Calculated properties

chalcopyrite InLiTe2 was studied in GW (G0W0 from PBE), where its calculated E_gap equals 2.39 eV. Experimentally, InLiTe2 (I-42d) has a band gap of 1.5 eV (tetragonal, direct).
GaNi9Sc2 [P4/mmm] was studied in HSEsol, where its calculated E_gap equals 0.00 eV.